Calculations on CdAl4P4Te (space group R3m) (-1% uniaxial strain along [11-20]) with DFT (r2SCAN) yield an average transverse strain of 0.248 %.